At the MS0 level, Cd₆S₄TeSe [C2] (remark: doubtful: it includes the strain energy of another functional's geometry) shows a formation enthalpy of -0.44 eV/atom.
At the PBEsol+DMFT level, the (110) Heusler HfNi₂Al surface (4.3 Å film) shows a highest long-lived on-site d-electron moment in the paramagnetic (PM) phase of 0.046 μ_B, a largest instantaneous d-shell moment m_inst of 1.007 μ_B and a quasiparticle mass enhancement of 1.084.
At the DFT-HSE06 level, a Sn-for-Ga substitution (Sn_Ga) in ordered Zr₂Ga₀.₅Al₀.₅ [P4/mcc] (1 in 4) shows an average DOS within approximately ±0.4 eV of the Fermi level of 0.780 states/eV per atom.
At the RPA@r²SCAN level, ordered Ni₃Si₀.₅Ge₀.₅ [Fm3̄m] shows a formation enthalpy of -0.30 eV/atom.
At the r²SCAN+D3(BJ)-ATM level, the (101̄0) Ca₃Mg₃In₂Ga surface [P6̄2m] (20.6 Å film) shows a specific surface energy of 1.01 J/m^2.
According to DFT-PBEsol, B20 cobalt monogermanide [P2₁3] has a volume per atom of 11.9 Å3/atom.
At the DFT-HSE06 level, a Pb-for-Sn substitution (Pb_Sn) in SnSbAs₂ [R3m] (1 in 7) shows an average DOS within approximately ±0.4 eV of the Fermi level of 0.363 states/eV per atom.
According to revTPSS, CsCrTe₂ [R3m] has a maximum local spin moment of 3.223 μ_B.
According to DFT-PBEsol, AgZn₂BO₄ [I4̄2m] has a ΘD (elastic) of 413.5 K.
According to PBEsol+SOC, Ir2Co [C2/m] has an average DOS within approximately ±0.2 eV of the Fermi level of 1.193 states/eV per atom, a maximum local spin moment of 1.499 μ_B and a magnitude of the largest atomic orbital magnetic moment of 0.058 μ_B.
At the r²SCAN+rVV10 level, a Ga-for-Ta substitution (Ga_Ta) in alpha-ditantalum carbide [P3̄m1] (1 in 18) (remark: doubtful: it includes the strain energy of another functional's geometry) shows a substitution energy E_sub of 2.83 eV.
At the DFT-r2SCAN level, the (112̄0) Mg₄IrPtIn₂ surface [P6̄m2] (9.2 Å film) shows a mean nearest-neighbour (NN) spacing of 2.684 angstrom, a separation of the film's two opposite outermost atomic planes of 7.794 angstrom and a min. internuclear distance of 2.599 angstrom.